First-principles data

r2SCAN ΔSCF gives an In atom (with a share of the trapped electrons; neighbours O at 2.15, 2.15, 2.16, 2.30 and 2.44 Å; nearest metal In at 3.12 Å; 4.74 Å from the defect) at interstitial H (charge -1; as a hydroxyl; nearest metals In at 2.6 Å, In at 2.6 Å, In at 3.2 Å, Ga at 3.2 Å and In at 3.3 Å) in amorphous In-Ga oxide (In:Ga = 3:1) (remark: not checked against measurements; a learned potential made the glass; it may ionize in a larger cell; metals trap two of the electrons, and in HSE06 such forms are almost never as stable as charge +1; without the cell's charged background, about 0.2 eV higher per unit of positive charge) a core-level In 3d binding-energy shift (relative to its element's mean in the defect-free film) of -0.41 eV. HISS predicts that a Se vacancy with added N near the interface of amorphous HfO2 on monolayer WSe2 (1.6 Å into the monolayer WSe2 from interface 1) (remark: one site in one model; shallow levels aren't counted) has a stable charge with the Fermi level at the VBM of monolayer WSe2 of 0.00 e and a stable charge with the Fermi level at the CBM of monolayer WSe2 of -1 e. RPBE predicts that an isolated Cu adatom on Ru(0001) with 25% Zn in the top layer (remark: not checked against measurements; the added element's arrangement is assumed) has a hopping diffusion barrier in the easiest direction of 0.326 eV. HSE06 (partly with r2SCAN force constants) + T-matrix and Boltzmann transport gives In_{Al} in cubic aluminium phosphide (neutral) (remark: the same calculation in r2SCAN missed its lab check) a threshold defect concentration (lowering the lattice thermal conductivity at 300 K by 10%) of 2.5e+18 cm⁻³ and a threshold defect concentration (lowering the lattice thermal conductivity at 300 K by 50%) of 7.3e+19 cm⁻³. LDA on r2SCAN+rVV10 geometries gives the 180° domain wall on the (11-20) plane in wurtzite Al0.833Sc0.083Ga0.083N (the armchair inversion boundary, one random arrangement of 240 sites) (remark: not checked against measurements) a wall energy of 285 mJ/m² and a mean barrier for the wall to move one step, held flat of 281 mJ/m². rev-vdW-DF2 on r2SCAN+rVV10 geometries gives one lithium atom on free-standing monolayer 1H-WSe2 with a vacancy of one tungsten and three of its selenium neighbours (cut from the upper face) (remark: the same calculation in r2SCAN+rVV10 missed its lab check) a binding energy (at its deepest site, against the free atom, positive if bound) of 2.52 eV, an energy relative to the free atom (at the transition state for passing through) of -2.29 eV, an energy relative to an adatom on the pristine sheet (at its deepest site) of -1.49 eV and an energy relative to an adatom on the pristine sheet (at the transition state for passing through) of -1.26 eV. PBE0-D3(BJ)/SMD//B3LYP-D4 predicts that Si–N bond rupture upon H3PO4 attack on the silicon nitride model compound SiF3-NH2 in aqueous media (3 further explicit waters, etchant at 1 mol/L, associative path) (remark: this method missed its lab check; no saddle was found, so a constrained structure stands in for it) has a Gibbs energy of the first transition state relative to the separated reactants (Si-O forms, 25 °C) of 27.2 kJ/mol. CCSD(T)//ωB97X-D3(BJ) predicts that the splitting of a free TeCl(SH) molecule into neutral Te(SH) and Cl fragments (remark: not checked against measurements) has a bond dissociation energy at 0 K of 2.55 eV. r2SCAN+rVV10 predicts that a 4-atom W cluster on α-cristobalite SiO2(101) with 4.9 NH2 per nm² (lowest heaped or upright form) (remark: may include a change of the surface itself; the surface is metastable, as it has a lower form) has a shortest W-W distance within the cluster of 2.35 Å, a shortest distance to a surface N atom of 2.30 Å, a net Bader charge on the cluster of 0.05 e, a net Hirshfeld spin moment on the cluster of 0.0 μB and an adhesion energy against the free cluster frozen in this shape (positive if bound) of 3.02 eV. HSE06-D3(BJ)//r2SCAN+rVV10 predicts that the reaction Hf* + 4 HCOOH(g) → Hf vacancy holding 4 H + Hf(HCOO)4(g) at a top Hf atom (originally bonded to 5 O) on bare amorphous HfO2 (1.19 nm² cell) (remark: r2SCAN+rVV10 missed its lab check on which materials etch; one patch of a glass that a learned potential made) has an overall reaction energy per atom removed of -2.87 eV. PBEsol on r2SCAN geometries gives interstitial H (2.0 Å into the amorphous SiO2 from the electrode's outer plane; nearest its centre are H at 0.0 Å, Si at 1.6 Å and Ti at 2.1 Å) in a stack of TiN(001)–amorphous SiO2–TiN(001) junction with O added at an areal density of 1.7 nm⁻² (remark: atoms' shifts narrowly missed their lab check; one small model of the interface) an initial-state O 1s binding-energy shift caused by the defect (one atom 3.4 Å from the defect's centre) of -0.73 eV, an initial-state Ti 2p binding-energy shift caused by the defect (one atom 3.4 Å from the defect's centre) of -0.26 eV, an initial-state Ti 2p binding-energy shift caused by the defect (one atom 3.8 Å from the defect's centre) of 0.01 eV and an initial-state Si 2p binding-energy shift caused by the defect (one atom 3.9 Å from the defect's centre) of -0.36 eV. ωB97M(2)//PBE0-D3(BJ) predicts that the gas-phase reaction AlCl2(SH) → AlCl2 + SH (remark: not checked against measurements) has a bond dissociation enthalpy at 298 K of 390.3 kJ/mol.